First-principles data

According to optB86b-vdW on r²SCAN geometries, Cr diffusing by the vacancy mechanism in vanadium(III) nitride [P-6m2] (on V's site, paired with a vacancy of V) (remark: not checked against measurements; activation energies built on it missed their lab check) has a migration barrier (within the (001) plane) of 2.78 eV, a upper bound on the migration barrier (in all three dimensions) of 2.96 eV and a top of the highest hop in which the guest moves (above the lowest guest-vacancy pair) of 2.96 eV. According to DFT (r2SCAN), diffusion of the pair of substitutional Mg and a vacancy on Ni sites along the (011) twin boundary in MnP-type NiSi (remark: not checked against measurements; a path might leave an antisite behind) has a migration barrier (along [100]) of 1.98 eV, a migration barrier (along [01-1]) of 2.36 eV, a migration barrier in the easiest direction minus the bulk's of -0.41 eV and a migration barrier in the easiest direction minus the bulk's, plus the segregation energy of -1.36 eV.